According to r²SCAN+rVV10, thallium silver telluride (TlAgTe) (Pnma, no. 62) has a magnetization M of 0.0 μ_B/atom.
At the r2SCAN meta-GGA level, 1T-PdSe2 (P-3m1) (wavelength: 633, thickness: 10) shows a smallest principal plasma frequency ħω_p of 4.69 eV, a reflectivity R(λ = 633 nm) of 70 %, a plasmonic figure of merit −ε′/ε″ at 633 nm of 0.42, a perceptual lightness L* of 89, an a* of -1 and a b* value of 0.00.
At the r2SCAN meta-GGA level, manganese molybdenum nitride (MnMoN$_{2}$) (R3m, no. 160) shows a maximum local magnetic moment of 3.83 Bohr magnetons, a magnetization of 0.00 T and an energy of the lowest non-ferromagnetic order relative to the ferromagnetic state of -235 meV per magnetic atom.
At the DFT (PBE) level, technetium iron germanide (Tc$_{2}$FeGe) (Fm$\bar{3}$m, no. 225) shows a heat of formation of -0.1 eV/atom.
According to DFT (PBEsol), zirconium tungsten boride (ZrW$_{2}$B$_{4}$) (Immm, no. 71) has a modulus of elasticity in shear of 221 GPa and a Young's modulus of 536 GPa.
At the DFT (PBEsol) level, lithium cadmium antimonide (LiCdSb) (F$\bar{4}$3m, no. 216) shows a volume per atom of 24 Å³ per atom.
According to DFT-LDA, bismuth palladium telluride (BiPdTe) (P$\bar{3}$m1, no. 164) has a ρ of 10.04 g/cm3 and a Fermi-level density of states of 0.43 per eV per atom. Experiment gives BiPdTe (michenerite, P213) a density of 10 g/cm³ (calculated from X-ray cell).
At the r2SCAN meta-GGA level, LaB$_{5}$C (P4mm, no. 99) shows a minimum plasma frequency over all directions of 5.83 eV, an ω$_{p}$ (maximum over directions) of 6.52 eV, a square root of the Fermi-surface average of v_F² of 8.53 10⁵ m/s, a ρλ product of 10.9 10⁻¹⁶ Ω m², a ρ$_{0λ}$ along the optimal transport axis of 10.4 10⁻¹⁶ Ω m² and a highest ρλ among the transport axes of 12.1 10⁻¹⁶ Ω m².
At the r²SCAN+rVV10 level, Cu2ICl (P-3m1) shows an energy separation between the highest and second-highest valence bands at the VBM k-point of 0.00 eV, a minimum energy separation to the next conduction band for states near the CBM of 1.29 eV and a minimum splitting between the top two valence bands near the VBM of 0.00 eV.
According to r2SCAN meta-GGA, AuSbTe (C2/m, no. 12) has a heat of formation of -0.1 eV/atom.
According to r2SCAN meta-GGA, KNaB$_{2}$O$_{4}$ (R3, no. 146) has a heat of formation of -2.4 eV/atom.
At the r2SCAN meta-GGA level, olivine-type Mg$_{2}$SnS$_{4}$ shows a theoretical minimum direct band gap of 2.67 eV. Measurements on it find a band gap of 2.05 eV (orthorhombic, approximate).
At the r2SCAN meta-GGA level, beryllium palladium sulfide (Be$_{2}$PdS$_{3}$) (Imm2, no. 44) shows a heat of formation of -0.7 eV/atom.
According to DD-r²SCANH with spin-orbit coupling, Sr3PbSe2S2 (I4/mmm) has a bandgap difference (lowest direct − fundamental, DD-r2SCANH) of 0.00 eV.
At the r2SCAN meta-GGA level, ε-vanadium oxyphosphate (Cc, no. 9) shows a heat of formation of -2.4 eV/atom. As measured, VO(PO4) (phase not stated) has a formation enthalpy of -1658.5 kJ/mol (298 K).
According to full matrix elements in PBEsol, on HSE06's bands, CsCl-type caesium hydride (carriers: holes) has a hole mobility calculated with full matrix elements of 110 cm²/Vs.
According to r2SCAN meta-GGA, Li$_{2}$ScAl intermetallic (I4/mmm, no. 139) has a volume per atom of 17 Å³ per atom.
According to DFT (PBE), Ca$_{2}$MgCd intermetallic (P4/mmm, no. 123) (compare: mixture) has a volume per atom (PBE) of 29.67 Å³ per atom and a GGA-PBE formation energy E$_{form}$ of -0.222 eV/atom.
According to r2SCAN meta-GGA, LiPdBi intermetallic (F$\bar{4}$3m, no. 216) has a heat of formation of -0.4 eV/atom.
According to r²SCAN+rVV10, KBa$_{2}$NbS$_{4}$F$_{2}$ (P$\bar{1}$, no. 2) has an E$_{compound}$ − E$_{competing}$ phases of 66 meV per atom.
According to DFT (PBEsol), Hg$_{3}$Sn intermetallic (Pm$\bar{3}$m, no. 221) has a volume per atom of 24 Å³ per atom.
According to r²SCAN+rVV10, KCaI3 (Pnma) has a max(⟨m$_{e}$*⟩, ⟨m$_{h}$*⟩) of 2.08 m₀ and an average effective mass m* of the heavier charge carrier relative to that of the lighter one of 1.20.
At the r2SCAN meta-GGA level, Li$_{2}$HCl (R$\bar{3}$m, no. 166) shows a magnetization M of 0.0 μ_B/atom.
According to HSE06 hybrid DFT, barium thiocyanate (Ba(SCN)$_{2}$) (Pmn2$_{1}$, no. 31) has a theoretical minimum direct band gap of 4.65 eV.
At the r2SCAN meta-GGA level, lead sulphate (PbSO$_{4}$) (I4$_{1}$/a, no. 88) shows a theoretical energy band gap of 4.5 eV.
At the r2SCAN meta-GGA level, LuCoAl$_{5}$ intermetallic (P4/mmm, no. 123) shows a heat of formation of -0.5 eV/atom.
At the r2SCAN meta-GGA level, TiNb$_{3}$ intermetallic (Cmcm, no. 63) (remark: the magnetic order is undecided) shows a maximum local magnetic moment of 0.23 Bohr magnetons, a magnetization of 0.07 T, a magnitude of the spin polarization at the Fermi level of 4 % and an energy of the lowest non-ferromagnetic order relative to the ferromagnetic state of 1 meV per magnetic atom.
According to PBEsol, quasi-harmonic to first order, K3Cu3P2 (R-3m) has an average linear thermal expansion coefficient at 300 K (PBEsol) of 29.8 ppm/°C, a PBEsol Grüneisen parameter γ at 300 K of 1.50 and an isochoric thermal pressure coefficient at 300 K calculated with the PBEsol functional of 2.59 MPa/K.
At the a learned potential, on a structure that the potential relaxed and DFT didn't level, AgAs$_{6}$PSe$_{2}$ (R$\bar{3}$m, no. 166) shows a volume after relaxation with a machine-learning interatomic potential instead of DFT of 19.35 Å³ per atom, a formation energy from a machine-learning potential on its own relaxed structure without DFT relaxation of 0.088 eV/atom and a MLP-predicted formation energy with respect to competing phases for a structure relaxed by the MLP only, without DFT of 149 meV per atom.
According to r2SCAN meta-GGA, zinc molybdenum oxide (Zn$_{2}$Mo$_{3}$O$_{8}$) (P6$_{3}$mc, no. 186) has a magnetization M of 0.0 μ_B/atom.
According to r²SCAN+rVV10, In$_{2}$IBr (P4/mmm, no. 123) has an electron effective mass m* of 0.38 m₀.
According to G0W0 with spin-orbit coupling, beta-mercury(II) chromate has a theoretical energy band gap of 2.9 eV.